First-principles data

[r²SCAN] Mg3IrCu2In3 in P-62m: n(In 5p) per atom summed over filled states = 2.7, In 5p-band center vs. EF (occupied states) = -3.32 eV
[r²SCAN] hexagonal La3Mg3Ir2Pd in P-62m, no. 189: L* = 78, CIELAB red-green coordinate a* = 0.00, colour coordinate b* = 0.00, metric chroma C*ab = 0.00
[r²SCAN+rVV10] orthorhombic NaLiCdBr4 in Imma, no. 74: average Bader charge of Na = 0.86 e, average Bader charge of Li = 0.90 e, average Bader charge of Cd = 1.10 e, average Bader charge of Br = -0.72 e
[r²SCAN+rVV10 shifted to the HSE06 gap] C16H12CoN6S2 in C2/c: photon energy at which the direct absorption coefficient reaches 1 μm⁻¹ = 3.74 eV, calculated absorption onset energy minus bandgap = 0.41 eV, photon energy at which the direct absorption coefficient reaches 10 μm⁻¹ = 4.24 eV, direct absorption coefficient at 589 nm = 0.00 per μm, ideal PCE at 0.5 μm absorber thickness (direct transitions only) = 0.3 %
[r²SCAN+rVV10] orthorhombic PtVSe5 in Cmcm, no. 63: optical absorption per unit volume of a small spherical particle in water between 400 and 700 nm = 11 μm²/μm³, optical absorption per unit volume of a small spherical particle in water between 700 and 1350 nm = 5.3 μm²/μm³
[r²SCAN shifted to the HSE06 gap] Rb2HfMoN4 in I-4: photon energy at which the direct absorption coefficient reaches 1 μm⁻¹ = 3.04 eV, calculated absorption onset energy minus bandgap = 0.12 eV, photon energy at which the direct absorption coefficient reaches 10 μm⁻¹ = 3.30 eV, direct absorption coefficient at 589 nm = 0.00 per μm, ideal PCE at 0.5 μm absorber thickness (direct transitions only) = 3.9 %
[r²SCAN+rVV10] monoclinic CrAsF in Pc, no. 7: distance between the nearest chromium and fluorine atoms = 1.93 angstrom, nearest-neighbour spacing d(As–As) = 2.48 angstrom, distance between the nearest chromium and arsenic atoms = 2.49 angstrom
[r²SCAN+U] monoclinic LuCrO2 in P2/c, no. 13: formation energy relative to the convex hull = 236 meV/atom, theoretical density = 7.14 g/cm3
[r²SCAN+SOC] C12H15N3O7S in P21: Eg (r2SCAN+SOC) = 2.75 eV
[HSE] monoclinic Rb3NpF6 in P21/c, no. 14: calculated minimum vertical gap between the valence and conduction bands = 2.43 eV
[r²SCAN+U] trigonal PbScPuO6 in P-31c, no. 163: absolute local spin moment on Pu including SOC = 1.14 Bohr magnetons
[r²SCAN] tetragonal ThCr2Ge2 in I4/mmm, no. 139: λ at the reflectance dip = 490 nm, reflectance at the dip = 45 %